First-principles data

According to rev-vdW-DF2 on r2SCAN+rVV10 geometries, Ag adatom on free-standing single-layer 1H-MoS₂ under 2% biaxial tensile strain, with one S vacancy in the top face and one in the bottom face as close as possible (remark: the same calculation in r2SCAN+rVV10 missed its lab check) has an energy of the penetration transition state referenced to the adatom on the pristine sheet of 1.20 eV.

According to rev-vdW-DF2 on r2SCAN+rVV10 geometries, isolated Fe atom on substrate-free 1T-SnS₂ single layer with a cross-layer S vacancy pair on nearest-neighbour top and bottom sites (remark: the same calculation in r2SCAN+rVV10 missed its lab check; a lower state that displaces an atom of the sheet isn't counted) has an energy at the most stable site relative to an adatom on the pristine sheet of -0.60 eV.